{"compound": "InGa7Te3Se5", "space_group": "No. 156", "system": "under biaxial strain of +1.5% in the (0001) plane", "method": "r2SCAN+D3(BJ)", "strain energy [meV atom⁻¹]": 3.552, "half-trace of the in-plane stress tensor (compression negative) [GPa]": 1.452}
{"compound": "KReF6", "space_group": "No. 225", "method": "DFT-PBEsol", "compression modulus [GPa]": 16}
{"compound": "Ga2BN3", "space_group": "No. 44", "system": "external pressure of 10 GPa", "method": "DFT-PBEsol", "V/N [Å³/atom]": 9}
{"compound": "Ti4Mo3", "space_group": "Cm", "system": "-2% biaxial strain in the (010) plane", "method": "EAM (force field)", "strain energy [meV atom⁻¹]": 8.767, "half-trace of the in-plane stress tensor (compression negative) [GPa]": -4.219}
{"compound": "Sn8S5SeTe2", "space_group": "No. 10", "method": "DFT-PBEsol", "V/N [Å³/atom]": 26}
{"compound": "Ba3SrIr2O9", "space_group": "P-3m1", "method": "DFT-PBEsol", "net magnetization [Bohr magnetons per atom]": 0.3}
{"compound": "VSn2PtSe8", "space_group": "P3m1", "system": "+0.8% uniaxial strain along [0001]", "method": "MS-PBEl", "net magnetization [Bohr magnetons per atom]": 0.1}
{"compound": "PbNiO3", "space_group": "No. 221", "method": "DFT-HSE06", "near-Fermi-level density of states (DOS, window half-width ≈ 0.2 eV) [states/eV per atom]": 0.506}
{"compound": "HfZr2NbSe8", "space_group": "No. 10", "method": "rev-vdW-DF2", "near-Fermi-level density of states (DOS, window half-width ≈ 0.4 eV) [states/eV per atom]": 0.337}
{"compound": "V2PdAuS4", "space_group": "No. 149", "method": "PET-MAD-S 1.6 (machine-learned potential)", "E_f [eV atom⁻¹]": -0.9}
{"compound": "NbCd3", "space_group": "No. 221", "method": "LAK", "near-Fermi-level density of states (DOS, window half-width ≈ 0.2 eV) [states/eV per atom]": 0.463, "average band velocity magnitude at EF [10⁵ m/s]": 4.549}
{"compound": "Ge4Si7C", "space_group": "No. 156", "method": "vdW-DF", "remark": "doubtful: it includes the strain energy of another functional's geometry", "E_f [eV atom⁻¹]": 0.3}